Computed values

Calculations on Nb substituting for Ti (site 2 of 3) in Ti5Cu3 [P4/mmm] (1 in 20) with r2SCAN+rVV10 yield a density of states N(E) averaged over approximately EF ± 0.4 eV of 0.863 states/eV per atom.

With HSE, we obtain for CaSn2 [R-3m] a K0 of 40 GPa.